Calculated properties

Within r²SCAN+rVV10, the reaction MoO2Br2 → MoO2Br* + Br* on a-HfO₂ with an OH site density of 6.7 sites/nm² (1.19 nm² cell) (remark: this method missed its lab check on barriers; a lower path may exist; one patch of a glass that a learned potential made; other bonds change too; the saddle may be that of another motion) is found to have an activation energy Ea referenced to the adsorbed state of 0.66 eV and a ΔETS (vs. separated reactants) of -1.36 eV.
Within HSE06-D3(BJ)//r²SCAN+rVV10, the etch step (*O)SiF3 + HF(g) → *OH + SiF4(g) (HF breaking the last Si-O back bond; once the site has reacted with 2 HF) on amorphous SiO2 with 4.1 OH per nm² (at a site where one Si atom starts bonded to F at 1.56, F at 1.57, F at 1.57, O at 1.60 Å, 1.45 nm² cell) (remark: r2SCAN+rVV10 missed its lab check on barriers; a lower path may exist; one patch of a glass that a learned potential made; one site of one small amorphous model; the surface is metastable, as it has a lower form) is found to have an activation energy Ea, referenced to the adsorbed state of 1.35 eV, an apparent activation barrier relative to the separated reactants of 0.84 eV and a reverse barrier height referenced to the adsorbed products of 1.19 eV.
Within ωB97M-V//r²SCAN+rVV10, the reaction Si-H* + Ru(chd)(CO)3 → Si-Ru(CO)3(chd·H)* (Ru(chd)(CO)3 = tricarbonyl(1,3-cyclohexadiene)ruthenium) on 2×1-reconstructed Si(100) with both atoms of each dimer terminated by one H apiece (1.18 nm² cell) (remark: r2SCAN+rVV10 missed its lab check on barriers; the saddle may be that of another motion) is found to have an activation energy Ea referenced to the adsorbed state of 1.47 eV and a ΔETS (vs. separated reactants) of 0.89 eV.
Within HSE06-D3(BJ)//r²SCAN+rVV10, the reaction Ti(NMe2)4 → Ti(NMe2)3* + NMe2* (Ti(NMe2)4 = tetrakis(dimethylamido)titanium) on a-TiO₂ with an OH site density of 4.1 sites/nm² (1.46 nm² cell) (remark: r2SCAN+rVV10 missed its lab check on barriers; a higher saddle may lie on the way; one patch of a glass that a learned potential made) is found to have an activation energy Ea referenced to the adsorbed state of 0.09 eV and a ΔETS (vs. separated reactants) of -1.84 eV.
The reaction NMe3 → C3H8N* + H* (by C-H scission; NMe3 = trimethylamine) on clean W(110) (1.13 nm² cell) was studied in rev-vdW-DF2//r²SCAN+rVV10 (remark: r2SCAN+rVV10 missed its lab check on barriers), where its activation energy Ea referenced to the adsorbed state equals 0.57 eV and its ΔETS (vs. separated reactants) equals -0.66 eV.
Within rev-vdW-DF2//r²SCAN+rVV10, the reaction N-Hf(C5H5)(NMe2)2* + NH3 + NH3 → N-Hf(C5H5)(NH2)(NMe2)* + HNMe2 + NH3 (co-reactant's ligand exchange; following N-H* + HfCp(NMe2)3 → N-Hf(C5H5)(NMe2)2* + HNMe2; the grafted Hf is bonded to one NH of the surface) on β-Si3N4(0001) with 6.0 NH2 and 6.0 NH per nm² (1.50 nm² cell) (remark: r2SCAN+rVV10 missed its lab check on barriers) is found to have an Ea (relative to the adsorbed state) of 0.90 eV, a relative energy of the transition state (zero = separated reactants) of 0.18 eV and an Eb,rev referenced to the adsorbed products of 0.43 eV.
The reaction GeH4(g) → GeH3* + H* (dissociative adsorption) at the two atoms of one dimer (bare Ge and bare Ge) on otherwise H-terminated Si(001)-(2×1) (2.36 nm² cell) was studied in ωB97M-V//r²SCAN+rVV10 with a CCSD(T) cluster correction (remark: r2SCAN+rVV10 missed its lab check on barriers), where its Ea (relative to the adsorbed state) equals 0.71 eV, its relative energy of the transition state (zero = separated reactants) equals 0.40 eV, its reverse activation barrier Ea(rev) equals 2.44 eV and its ΔE‡_overall, largest rise from any state to a subsequent one equals 0.71 eV.
The reaction RuCp2 → C10H9Ru* + H* (dissociative adsorption) on Pt(111), with a quarter layer of O in fcc hollows (2×2) (1.07 nm² cell) was studied in r²SCAN+rVV10 (remark: this method missed its lab check on barriers; a higher saddle may lie on the way; its electronic state is in doubt; the saddle covers only a later part of the step), where its barrier height with respect to the start of the path equals 0.01 eV, its relative energy of the transition state (zero = separated reactants) equals -1.10 eV, its reverse activation barrier Ea(rev) equals 0.13 eV and its ΔE‡_overall, largest rise from any state to a subsequent one equals 0.01 eV.
Within HSE06-D3(BJ)//r²SCAN+rVV10, the reaction H* + H* → H2(g) (recombinative desorption) with one atom from each of two neighbouring top atoms that aren't dimerised (GeH-H and GeH-H) on H-terminated Ge(001)-(2×1) under −1.5% biaxial strain (2.48 nm² cell) (remark: r2SCAN+rVV10 missed its lab check on barriers; a lower path may exist) is found to have an energy barrier of 2.14 eV and a backward barrier from an intermediate of 2.20 eV.
The reaction N2(g) → N2* (addition to dangling bonds; one N atom bonds to each site) at an atom of a step's edge and a top atom bonded to it (bare Si and bare C) on otherwise H-passivated 4H-SiC(000-1) surface with bilayer-high steps (2.62 nm² cell) was studied in HSE06-D3(BJ)//r²SCAN+rVV10 (remark: r2SCAN+rVV10 missed its lab check on barriers), where its Ea (relative to the adsorbed state) equals 1.25 eV, its relative energy of the transition state (zero = separated reactants) equals 1.04 eV, its reverse activation barrier Ea(rev) equals 0.21 eV and its ΔE‡_overall, largest rise from any state to a subsequent one equals 1.25 eV.
Within r²SCAN+rVV10, the reaction [C4H9O3P]H* + Ru(EtCp)2 → [C4H9O3P]Ru(EtCp)* + EtCpH (Ru(EtCp)2 = bis(ethylcyclopentadienyl)ruthenium) at a full inhibitor layer of butylphosphonic acid (bound by BuPO3H2 + OH* → PC4H10O3* + H2O; 1.4 per nm²) on amorphous WO₃ with an OH density of 4.1 nm⁻², as a model of native W oxide (1.46 nm² cell) (remark: not checked against measurements; its electronic state is in doubt; may be too low, as electrons probably enter the slab's coarsely sampled conduction band; one patch of a glass that a learned potential made) is found to have an activation energy Ea referenced to the adsorbed state of 2.50 eV.
The reaction O-H* + MoCl5 → O-MoCl4* + HCl at a full inhibitor layer of (dimethylamino)trimethylsilane (bound by SiMe3(NMe2) + H* → SiC3H9* + C2H7N; 2.8 per nm²) on Cu2O(100) with 5.6 bridging OH per nm² (a model of copper's native oxide) (1.43 nm² cell) was studied in HSE06-D3(BJ)//r²SCAN+rVV10 (remark: not checked against measurements; an unconfirmed saddle; its electronic state is in doubt; the adsorbed precursor is ionized, so this holds only at about one per cell), where its activation energy Ea referenced to the adsorbed state equals 2.22 eV.